Computed values

## orthorhombic IrErGe₂ (Immm, #71)
r²SCAN results
first-neighbor distance r(Ge–Ge): 2.45 angstrom
first-neighbor distance r(Ir–Ge): 2.45 angstrom
first-neighbor distance r(Er–Ge): 2.91 angstrom
first-neighbor distance r(Er–Ir): 3.14 angstrom

## Cs2NbF6 (Cmcm)
r²SCAN results
first-neighbor distance r(Nb–F): 1.91 angstrom
first-neighbor distance r(Cs–F): 3.06 angstrom

## monoclinic ThRb₂Br₄Cl₂ (C2/m, #12)
r2SCAN+rVV10 results
first-neighbor distance r(Th–Cl): 2.66 angstrom
first-neighbor distance r(Th–Br): 2.84 angstrom
first-neighbor distance r(Rb–Cl): 3.29 angstrom

## Co3NbO8 (Cc)
r2SCAN+U results
first-neighbor distance r(Co–O): 1.83 angstrom
first-neighbor distance r(Nb–O): 1.87 angstrom

## hexagonal CuNiSr (P6̄m2, #187)
r²SCAN results
first-neighbor distance r(Ni–Cu): 2.36 angstrom
first-neighbor distance r(Sr–Ni): 3.20 angstrom

## trigonal Zr₄CP₂N (P3̄m1, #164)
r²SCAN results
first-neighbor distance r(Zr–N): 2.34 angstrom
first-neighbor distance r(Zr–C): 2.36 angstrom
first-neighbor distance r(Zr–P): 2.65 angstrom

## tetragonal RhBaBN (P4/nmm, #129)
r²SCAN results
first-neighbor distance r(B–N): 1.38 angstrom
first-neighbor distance r(Rh–B): 2.30 angstrom
first-neighbor distance r(Ba–N): 2.78 angstrom

## tetragonal Sn₃AuPd₄Ba₂ (P4̄m2, #115)
r²SCAN results
first-neighbor distance r(Pd–Sn): 2.68 angstrom
first-neighbor distance r(Pd–Au): 2.76 angstrom
first-neighbor distance r(Ba–Au): 3.53 angstrom

## rhombohedral PaHgTl₂I₆ (R3, #146)
r2SCAN+rVV10 results
first-neighbor distance r(Pa–I): 3.02 angstrom
first-neighbor distance r(Tl–I): 3.42 angstrom
first-neighbor distance r(Tl–Hg): 3.46 angstrom

## rhombohedral Rh₅Ba₆O₁₅ (R32, #155)
r²SCAN results
first-neighbor distance r(Rh–O): 1.99 angstrom
first-neighbor distance r(Ba–O): 2.61 angstrom

## tetragonal SnPb₂Cl₆ (P4₂/mnm, #136)
r2SCAN+rVV10 results
first-neighbor distance r(Sn–Cl): 2.81 angstrom
first-neighbor distance r(Pb–Cl): 2.86 angstrom

## PtH2Br4 (P-1)
r2SCAN+rVV10 results
first-neighbor distance r(H–Br): 1.67 angstrom
first-neighbor distance r(Pt–Br): 2.44 angstrom

## monoclinic PaY₂Tl₂Se₆ (C2/m, #12)
r2SCAN+rVV10 results
first-neighbor distance r(Pa–Se): 2.86 angstrom
first-neighbor distance r(Y–Se): 2.87 angstrom
first-neighbor distance r(Tl–Se): 3.29 angstrom

## Ag5Ga2Al4 (C2/m)
r²SCAN results
first-neighbor distance r(Ag–Ga): 2.57 angstrom
first-neighbor distance r(Al–Al): 2.67 angstrom
first-neighbor distance r(Ag–Al): 2.70 angstrom
first-neighbor distance r(Ga–Al): 2.73 angstrom

## hexagonal Al₃Au₂IrHf₃ (P6̄2m, #189)
r²SCAN results
first-neighbor distance r(Au–Al): 2.60 angstrom
first-neighbor distance r(Ir–Al): 2.61 angstrom
first-neighbor distance r(Hf–Ir): 2.75 angstrom

## Cr5Rh6Ge (Immm)
r²SCAN results
first-neighbor distance r(Rh–Ge): 2.52 angstrom
first-neighbor distance r(Cr–Rh): 2.55 angstrom
first-neighbor distance r(Cr–Cr): 2.68 angstrom

## tetragonal AlZn₄Sr₂Ge₃ (P4̄m2, #115)
r²SCAN results
first-neighbor distance r(Zn–Ge): 2.50 angstrom
first-neighbor distance r(Zn–Al): 2.61 angstrom
first-neighbor distance r(Sr–Ge): 3.27 angstrom

## monoclinic Ca₄SiBr₄ (C2/m, #12)
r2SCAN+rVV10 results
first-neighbor distance r(Ca–Si): 2.81 angstrom
first-neighbor distance r(Ca–Br): 2.97 angstrom

## WMo3Te6Se2 (P-6m2)
r2SCAN+rVV10 results
first-neighbor distance r(W–Se): 2.57 angstrom
first-neighbor distance r(Mo–Te): 2.71 angstrom

## Tl2OsCl6 (C2/m)
r2SCAN+rVV10 results
first-neighbor distance r(Os–Cl): 2.33 angstrom
first-neighbor distance r(Tl–Cl): 3.24 angstrom

## tetragonal RhNbTa₂ (P4₂/mmc, #131)
r²SCAN results
first-neighbor distance r(Nb–Nb): 2.55 angstrom
first-neighbor distance r(Ta–Ta): 2.57 angstrom
first-neighbor distance r(Ta–Rh): 2.86 angstrom

## GdYbAgS3 (C2/m)
r²SCAN results
first-neighbor distance r(Ag–S): 2.47 angstrom
first-neighbor distance r(Gd–S): 2.76 angstrom
first-neighbor distance r(Yb–S): 2.90 angstrom

## monoclinic UCdK₂S₄ (P2/m, #10)
r2SCAN+rVV10 results
first-neighbor distance r(U–S): 2.69 angstrom
first-neighbor distance r(Cd–S): 2.75 angstrom
first-neighbor distance r(K–S): 3.10 angstrom

## monoclinic BiSr₄PI₂ (P2/m, #10)
r2SCAN+rVV10 results
first-neighbor distance r(Sr–P): 3.04 angstrom
first-neighbor distance r(Sr–Bi): 3.22 angstrom
first-neighbor distance r(Sr–I): 3.49 angstrom